1. VCr in Fd-3m, (111) surface plane, 16.6 Å thin film: SevenNet-0 (machine-learned potential) surface energy 3.13 J/m2
2. CsAuZnTe2 in Cmme: r2SCAN50 calculated widest gap near the Fermi level 4.413 eV, calculated gap between filled and empty levels 4.413 eV
3. K2SbBr5 in C2: r²SCAN hole mass (harmonic mean over directions) 1.315 m_e
4. Co4Si3Ge in Cm: r²SCAN density of states within about 0.4 eV of the Fermi level 0.534 states/eV per atom, energy of mixing from CoGe and CoSi in the C2/m structure 10.11 meV/atom
5. IrNi5CuAu in Immm: LDA (remark: doubtful: the smearing may have much effect on the result) net moment 0.05 μB/atom
6. Ta2NbP, thin (010)-oriented layer, slab thickness of about 14 Å, indexed in the ordered cell, Nb atoms nearest the surface replaced with V: r²SCAN work function 4.58 eV
7. TaNi in P4/nmm, Mo_{Ta} center, 1-in-16 replacement: optB88-vdW density of states within about 0.4 eV of the Fermi level 0.609 states/eV per atom
8. MnAl12 in Im-3, Si_{Mn} center, 1-in-4 replacement: rSCAN density of states within about 0.4 eV of the Fermi level 0.375 states/eV per atom